Relaxed structures from a DFT study of these cases, among others:
- the reaction 1/2 I2(g) → I(surface) on initially bare ZrN(100), after adsorbing 1.2 I per nm²
- the reaction I(g) → I(surface) on initially bare ZrN(100), after adsorbing 1.2 I per nm²
- the reaction HI(g) → I(surface) + 1/2 H2(g) on initially bare ZrN(100), after adsorbing 1.2 I per nm²
- the removal of one surface atom as ZrI(g) on initially bare ZrN(100), after adsorbing 1.2 I per nm²
- the removal of one surface atom as Zr(g) on bare ZrN(100)
- the reaction 1/2 I2(g) → I(surface) on initially bare ZrN(100), after adsorbing 2.4 I per nm²
- the reaction I(g) → I(surface) on initially bare ZrN(100), after adsorbing 2.4 I per nm²
- the reaction HI(g) → I(surface) + 1/2 H2(g) on initially bare ZrN(100), after adsorbing 2.4 I per nm²

They can include metastable forms and reference structures, such as a clean host or a free molecule. Learned potentials proposed many of the starting structures, and made any amorphous part.

The surface at one coverage (1 I, 32 N and 32 Zr atoms), relaxed in r2SCAN+rVV10 with the first 32 atoms held:
65
Lattice="9.1544 0 0 0 9.1544 0 0 0 26" pbc="T T F"
N 0 0 2
Zr 2.289 0 2
N 4.577 0 2
Zr 6.866 0 2
Zr 0 2.289 2
N 2.289 2.289 2
Zr 4.577 2.289 2
N 6.866 2.289 2
N 0 4.577 2
Zr 2.289 4.577 2
N 4.577 4.577 2
Zr 6.866 4.577 2
Zr 0 6.866 2
N 2.289 6.866 2
Zr 4.577 6.866 2
N 6.866 6.866 2
Zr 0 0 4.289
N 2.289 0 4.289
Zr 4.577 0 4.289
N 6.866 0 4.289
N 0 2.289 4.289
Zr 2.289 2.289 4.289
N 4.577 2.289 4.289
Zr 6.866 2.289 4.289
Zr 0 4.577 4.289
N 2.289 4.577 4.289
Zr 4.577 4.577 4.289
N 6.866 4.577 4.289
N 0 6.866 4.289
Zr 2.289 6.866 4.289
N 4.577 6.866 4.289
Zr 6.866 6.866 4.289
Zr 2.289 0 6.575
N 4.579 0.002 6.617
Zr 6.866 0.017 6.564
N 9.152 0.002 6.617
N 2.289 2.289 6.619
Zr 4.594 2.288 6.564
N 6.866 2.289 6.634
Zr 9.137 2.288 6.564
Zr 2.288 4.577 6.575
N 4.579 4.575 6.617
Zr 6.866 4.56 6.564
N 9.152 4.575 6.617
Zr 0 6.866 6.575
N 2.288 6.866 6.607
Zr 4.577 6.866 6.575
N 6.866 6.866 6.619
Zr 4.579 0.002 8.781
Zr 9.153 0.002 8.781
N 0.011 2.289 8.848
Zr 2.289 2.289 8.772
N 4.566 2.289 8.848
Zr 4.579 4.575 8.781
N 6.866 4.589 8.847
Zr 9.152 4.575 8.781
Zr 2.289 6.866 8.775
Zr 6.866 6.866 8.772
N 6.866 9.143 8.849
N 2.288 0.004 8.912
Zr 6.865 2.288 8.924
N 2.288 4.573 8.912
N 4.581 6.866 8.912
N 9.15 6.866 8.912
I 6.861 2.297 11.832

A gas (1 I and 1 Zr atoms, net moment 3 μB), relaxed in r2SCAN+rVV10:
2
pbc="F F F"
Zr 0.051 0.031 -1.36
I -0.051 -0.031 1.36

The surface at one coverage (2 I, 32 N and 32 Zr atoms), relaxed in r2SCAN+rVV10 with the first 32 atoms held:
66
Lattice="9.1544 0 0 0 9.1544 0 0 0 26" pbc="T T F"
N 0 0 2
Zr 2.289 0 2
N 4.577 0 2
Zr 6.866 0 2
Zr 0 2.289 2
N 2.289 2.289 2
Zr 4.577 2.289 2
N 6.866 2.289 2
N 0 4.577 2
Zr 2.289 4.577 2
N 4.577 4.577 2
Zr 6.866 4.577 2
Zr 0 6.866 2
N 2.289 6.866 2
Zr 4.577 6.866 2
N 6.866 6.866 2
Zr 0 0 4.289
N 2.289 0 4.289
Zr 4.577 0 4.289
N 6.866 0 4.289
N 0 2.289 4.289
Zr 2.289 2.289 4.289
N 4.577 2.289 4.289
Zr 6.866 2.289 4.289
Zr 0 4.577 4.289
N 2.289 4.577 4.289
Zr 4.577 4.577 4.289
N 6.866 4.577 4.289
N 0 6.866 4.289
Zr 2.289 6.866 4.289
N 4.577 6.866 4.289
Zr 6.866 6.866 4.289
N 0 0 6.628
Zr 6.851 0.015 6.58
N 2.288 2.288 6.627
Zr 4.592 2.274 6.58
Zr 9.145 2.298 6.554
Zr 2.274 4.592 6.581
N 4.577 4.577 6.628
Zr 6.875 4.567 6.554
Zr 0.015 6.851 6.581
Zr 4.568 6.875 6.554
N 6.866 6.865 6.627
Zr 2.298 9.145 6.554
N 6.868 2.29 6.656
N 9.152 4.575 6.656
N 2.291 6.868 6.656
N 4.575 9.152 6.656
N 2.254 0.035 8.767
N 0.035 2.253 8.767
Zr 2.292 2.292 8.779
Zr 4.573 4.573 8.779
N 6.831 4.612 8.767
N 4.612 6.831 8.767
Zr 6.87 6.869 8.779
Zr 9.15 9.15 8.779
N 6.865 0.001 8.914
N 4.578 2.287 8.915
Zr 6.877 2.3 8.897
N 2.288 4.578 8.915
Zr 9.144 4.567 8.896
N 0.001 6.865 8.915
Zr 2.299 6.877 8.896
Zr 4.566 9.143 8.896
I 8.009 3.431 11.595
I 3.432 8.008 11.595

The surface at one coverage (4 I, 32 N and 32 Zr atoms), relaxed in r2SCAN+rVV10 with the first 32 atoms held:
68
Lattice="9.1544 0 0 0 9.1544 0 0 0 26" pbc="T T F"
N 0 0 2
Zr 2.289 0 2
N 4.577 0 2
Zr 6.866 0 2
Zr 0 2.289 2
N 2.289 2.289 2
Zr 4.577 2.289 2
N 6.866 2.289 2
N 0 4.577 2
Zr 2.289 4.577 2
N 4.577 4.577 2
Zr 6.866 4.577 2
Zr 0 6.866 2
N 2.289 6.866 2
Zr 4.577 6.866 2
N 6.866 6.866 2
Zr 0 0 4.289
N 2.289 0 4.289
Zr 4.577 0 4.289
N 6.866 0 4.289
N 0 2.289 4.289
Zr 2.289 2.289 4.289
N 4.577 2.289 4.289
Zr 6.866 2.289 4.289
Zr 0 4.577 4.289
N 2.289 4.577 4.289
Zr 4.577 4.577 4.289
N 6.866 4.577 4.289
N 0 6.866 4.289
Zr 2.289 6.866 4.289
N 4.577 6.866 4.289
Zr 6.866 6.866 4.289
Zr 2.289 0 6.559
Zr 6.866 0 6.558
Zr 0 2.289 6.559
Zr 4.577 2.289 6.558
Zr 2.289 4.577 6.559
Zr 6.866 4.577 6.559
Zr 0 6.866 6.559
Zr 4.577 6.866 6.559
N 0 0 6.66
N 4.577 0 6.66
N 2.289 2.289 6.658
N 6.866 2.289 6.658
N 0 4.577 6.66
N 4.577 4.577 6.66
N 2.289 6.866 6.658
N 6.866 6.866 6.658
Zr 0 0 8.817
N 2.289 0 8.798
Zr 4.577 0 8.816
N 6.866 0 8.798
N 0 2.288 8.798
N 4.577 2.288 8.798
Zr 0 4.577 8.816
N 2.289 4.577 8.798
Zr 4.577 4.577 8.816
N 6.866 4.577 8.798
N 0 6.866 8.798
N 4.577 6.866 8.798
Zr 2.289 2.288 8.987
Zr 6.866 2.288 8.987
Zr 2.289 6.866 8.987
Zr 6.866 6.866 8.987
I 2.289 2.287 11.773
I 6.865 2.286 11.773
I 2.285 6.871 11.773
I 6.867 6.872 11.773

The surface at one coverage (6 I, 32 N and 32 Zr atoms), relaxed in r2SCAN+rVV10 with the first 32 atoms held:
70
Lattice="9.1544 0 0 0 9.1544 0 0 0 26" pbc="T T F"
N 0 0 2
Zr 2.289 0 2
N 4.577 0 2
Zr 6.866 0 2
Zr 0 2.289 2
N 2.289 2.289 2
Zr 4.577 2.289 2
N 6.866 2.289 2
N 0 4.577 2
Zr 2.289 4.577 2
N 4.577 4.577 2
Zr 6.866 4.577 2
Zr 0 6.866 2
N 2.289 6.866 2
Zr 4.577 6.866 2
N 6.866 6.866 2
Zr 0 0 4.289
N 2.289 0 4.289
Zr 4.577 0 4.289
N 6.866 0 4.289
N 0 2.289 4.289
Zr 2.289 2.289 4.289
N 4.577 2.289 4.289
Zr 6.866 2.289 4.289
Zr 0 4.577 4.289
N 2.289 4.577 4.289
Zr 4.577 4.577 4.289
N 6.866 4.577 4.289
N 0 6.866 4.289
Zr 2.289 6.866 4.289
N 4.577 6.866 4.289
Zr 6.866 6.866 4.289
Zr 2.281 0.005 6.564
Zr 0.005 2.281 6.564
N 2.296 2.296 6.639
Zr 4.587 2.279 6.555
Zr 2.279 4.587 6.555
N 4.57 4.57 6.639
Zr 6.861 4.585 6.564
Zr 4.585 6.861 6.564
Zr 9.133 6.887 6.586
Zr 6.887 9.133 6.586
N 0.008 0.008 6.716
N 6.873 2.28 6.682
N 9.147 4.586 6.682
N 2.28 6.873 6.682
N 6.858 6.858 6.716
N 4.586 9.148 6.682
N 2.326 0.043 8.737
N 0.043 2.326 8.737
N 6.822 4.54 8.737
N 4.54 6.823 8.737
N 9.118 6.902 8.747
N 6.902 9.118 8.747
N 4.61 2.256 8.797
N 2.256 4.61 8.797
Zr 2.289 2.289 8.938
Zr 6.878 2.28 8.949
Zr 4.577 4.576 8.938
Zr 9.142 4.586 8.949
Zr 2.28 6.878 8.949
Zr 4.586 9.142 8.949
Zr 0.012 0.012 9.124
Zr 6.854 6.854 9.124
I 7.798 1.532 11.567
I 8.221 5.335 11.567
I 1.531 7.798 11.567
I 5.334 8.222 11.567
I 2.191 2.192 11.7
I 4.674 4.675 11.7

The surface at one coverage (8 I, 32 N and 32 Zr atoms), relaxed in r2SCAN+rVV10 with the first 32 atoms held:
72
Lattice="9.1544 0 0 0 9.1544 0 0 0 26" pbc="T T F"
N 0 0 2
Zr 2.289 0 2
N 4.577 0 2
Zr 6.866 0 2
Zr 0 2.289 2
N 2.289 2.289 2
Zr 4.577 2.289 2
N 6.866 2.289 2
N 0 4.577 2
Zr 2.289 4.577 2
N 4.577 4.577 2
Zr 6.866 4.577 2
Zr 0 6.866 2
N 2.289 6.866 2
Zr 4.577 6.866 2
N 6.866 6.866 2
Zr 0 0 4.289
N 2.289 0 4.289
Zr 4.577 0 4.289
N 6.866 0 4.289
N 0 2.289 4.289
Zr 2.289 2.289 4.289
N 4.577 2.289 4.289
Zr 6.866 2.289 4.289
Zr 0 4.577 4.289
N 2.289 4.577 4.289
Zr 4.577 4.577 4.289
N 6.866 4.577 4.289
N 0 6.866 4.289
Zr 2.289 6.866 4.289
N 4.577 6.866 4.289
Zr 6.866 6.866 4.289
N 4.577 0 6.65
Zr 6.881 0.015 6.565
N 2.289 2.289 6.65
Zr 4.592 2.304 6.565
Zr 9.139 2.273 6.565
N 0 4.577 6.65
Zr 2.304 4.592 6.565
Zr 6.851 4.562 6.565
Zr 0.015 6.881 6.565
Zr 4.562 6.851 6.565
N 6.866 6.866 6.65
Zr 2.273 9.139 6.565
N 0 0 6.7
N 6.866 2.289 6.7
N 4.577 4.577 6.7
N 2.289 6.866 6.7
N 2.314 0.025 8.752
N 0.025 2.314 8.752
N 4.552 2.264 8.752
N 2.263 4.552 8.752
N 6.891 4.602 8.752
N 9.129 6.841 8.752
N 4.602 6.891 8.752
N 6.841 9.129 8.752
Zr 4.577 0 8.899
Zr 2.288 2.289 8.899
Zr 0 4.577 8.899
Zr 6.866 6.866 8.899
Zr 0 0 9.119
Zr 6.866 2.288 9.119
Zr 4.577 4.577 9.119
Zr 2.289 6.866 9.119
I 8.011 1.144 11.537
I 5.722 3.433 11.537
I 3.433 5.721 11.537
I 1.144 8.009 11.537
I 4.577 0 11.775
I 2.289 2.289 11.775
I 9.153 4.576 11.775
I 6.867 6.867 11.775
